With B3LYP-D4/C-PCM, we obtain for intermediate 2 of the aqueous Si(NH2)(OH)2-NH2 + H2F3⁻ reaction (silicon nitride cluster model, Si–N cleavage) (3 further explicit waters, etchant at 1 mol/L, associative path; at this point: adduct) a Si–N distance to the leaving group of 1.989 Å, a new-bond length d(Si–F) of 1.722 Å and an angle between the newly bound group and the leaving group at the reaction center of 178 °.
Calculations on the first saddle point for aqueous H3PO4/H3O⁺ cleavage of the Si-N bond of Si(NHSiH3)2(NH2)-NHSiH3, a cluster model of SiN_x, with H3PO4 as the etchant (3 further explicit waters, etchant at 1 mol/L, its parts already together, associative path; at this point: Si-O forms) with B3LYP-D4/C-PCM yield a Si–N distance to the leaving group of 1.705 Å, an imaginary frequency magnitude of 78 cm^-1, a forming Si–O bond distance of 2.332 Å and a forming bond–leaving group bond angle of 81 °.
With B3LYP-D4/C-PCM, we obtain for the second saddle point on the pathway for aqueous-phase Si–N cleavage by HF in a Si(NH2)3–NH2 cluster representing silicon nitride (6 further explicit waters, etchant at 1 mol/L, associative path; at this point: Si-N breaks) a Si–N distance to the leaving group of 2.588 Å and an imaginary frequency magnitude of 82 cm^-1.
With B3LYP-D4/C-PCM, we obtain for the first TS on the Si–N cleavage pathway for attack of HF together with H3O⁺ on the SiCN model cluster SiF3-N(CH3)2 in water (3 further explicit waters, etchant at 1 mol/L, its parts already together, associative path; at this point: Si-F forms and 2 H transfers) a Si–N distance to the leaving group of 1.781 Å, an imaginary frequency magnitude of 43 cm^-1, a forming Si–F bond distance of 3.125 Å and a forming bond–leaving group bond angle of 82 °.
Calculations on the first TS of aqueous acid hydrolysis involving H3O⁺ that cleaves the Si-N bond of the silicon nitride model cluster Si(NH2)2(OH)-NHSiH3 (4 further explicit waters, etchant at 1 mol/L, associative path; at this point: Si-O forms) with B3LYP-D4/C-PCM yield a Si–N distance to the leaving group of 1.705 Å, an imaginary frequency magnitude of 139 cm^-1, a forming Si–O bond distance of 2.388 Å and a forming bond–leaving group bond angle of 84 °.
Calculations on the fifth transition state in the aqueous cleavage of the Si-N bond of SiF3-NHSiH3 (a cluster model of silicon nitride) by acid hydrolysis with H3O⁺ (2 further explicit waters, etchant at 1 mol/L, associative path; at this point: Si-N breaks and 2 H transfers) with B3LYP-D4/C-PCM yield a Si–N distance to the leaving group of 3.015 Å and an imaginary frequency magnitude of 93 cm^-1.
Calculations on the third transition state in the aqueous cleavage of the Si-N bond of Si(NHSiH3)2(NH2)-NHSiH3 (a cluster model of silicon nitride) by H2PO4⁻ (3 further explicit waters, etchant at 1 mol/L, associative path; at this point: Si-N breaks) with B3LYP-D4/C-PCM yield a Si–N distance to the leaving group of 2.532 Å and an imaginary frequency magnitude of 142 cm^-1.
Calculations on the fifth transition state in the aqueous cleavage of the Si-N bond of Si(NH2)2F-N(SiH3)2 (a cluster model of silicon nitride) by H2PO4⁻ (3 further explicit waters, etchant at 1 mol/L, associative path; at this point: Si-N breaks) with B3LYP-D4/C-PCM yield a Si–N distance to the leaving group of 3.046 Å and an imaginary frequency magnitude of 47 cm^-1.
Calculations on intermediate 2 of the aqueous Si(NHSiH3)F2-NHSiH3 + H2PO4⁻ reaction (silicon nitride cluster model, Si–N cleavage) (3 further explicit waters, etchant at 1 mol/L, associative path; at this point: adduct) with B3LYP-D4/C-PCM yield a Si–N distance to the leaving group of 1.977 Å, a new-bond length d(Si–O) of 1.669 Å and an angle between the newly bound group and the leaving group at the reaction center of 85 °.
Calculations on the second transition state in the aqueous cleavage of the Si-N bond of Si(OSiH3)3-NHSiH3 (a cluster model of silicon oxynitride) by H3PO4 with H3O⁺ (3 further explicit waters, etchant at 1 mol/L, its parts already together, associative path; at this point: Si-N breaks) with B3LYP-D4/C-PCM yield a Si–N distance to the leaving group of 2.582 Å and an imaginary frequency magnitude of 111 cm^-1.
With ωB97X-D3(BJ), we obtain for the transition state of the gas-phase silylation Ni(Me-amd)2 + Si2H6 → Ni(Me-amd)(SiH3) + SiH3N(C(CH3)(NCH3))(CH3) (singlet path, step 1 of 2; Me-amd: N,N'-dimethylacetamidinate) (remark: spin-contaminated) a d(Si–N) for the bond formed by the reaction of 2.63 Å and a Si–N Mayer BO (bond made in the reaction) of 0.09.
With B3LYP-D4/C-PCM, we obtain for the first transition state in the aqueous cleavage of the Si-N bond of Si(NH2)(OH)2-NHSiH3 (a cluster model of silicon nitride) by water (helped by NH3) (3 further explicit waters, etchant at 1 mol/L, associative path; at this point: Si-O forms and H transfer) a Si–N distance to the leaving group of 1.722 Å, an imaginary frequency magnitude of 146 cm^-1, a forming Si–O bond distance of 2.303 Å and a forming bond–leaving group bond angle of 85 °.
Calculations on the first transition state in the aqueous cleavage of the Si-N bond of Si(NH2)3-NH2 (a cluster model of silicon nitride) by H3PO4 (2 further explicit waters, etchant at 1 mol/L, associative path; at this point: Si-O forms and H transfer) with B3LYP-D4/C-PCM yield a Si–N distance to the leaving group of 1.873 Å, an imaginary frequency magnitude of 37 cm^-1, a forming Si–O bond distance of 2.820 Å and a forming bond–leaving group bond angle of 168 °.
With B3LYP-D4/C-PCM, we obtain for TS-1 of the aqueous Si–N bond cleavage of Si(NH2)2(OH)–NH2 (cluster representing Si3N4) by HF2⁻ with NH4⁺ (3 further explicit waters, etchant at 1 mol/L, its parts already together, associative path; at this point: Si-F forms) a Si–N distance to the leaving group of 1.845 Å, an imaginary frequency magnitude of 148 cm^-1, a forming Si–F bond distance of 2.393 Å and a forming bond–leaving group bond angle of 75 °.
With ωB97X-D3(BJ), we obtain for the saddle point for the gas-phase SiH3N(CH3)2 + (CH3)2NNH2 → SiH3NHN(CH3)2 + HN(CH3)2 protonolysis reaction (along the singlet reaction coordinate) a breaking Si–N bond length of 1.89 Å, a Mayer bond order (MBO) of the Si–N bond being broken of 0.75, a breaking H–N bond length of 1.35 Å, a Mayer bond order (MBO) of the H–N bond being broken of 0.43, a forming Si–N bond length of 2.05 Å and a Mayer bond index for the forming Si-N bond of 0.59.
Calculations on the fifth transition state in the aqueous cleavage of the Si-N bond of Si(OSiH3)(NH2)2-NHSiH3 (a cluster model of silicon oxynitride) by H2F3⁻ (3 further explicit waters, etchant at 1 mol/L, associative path; at this point: H transfer) with B3LYP-D4/C-PCM yield a Si–N distance to the leaving group of 1.963 Å and an imaginary frequency magnitude of 1001 cm^-1.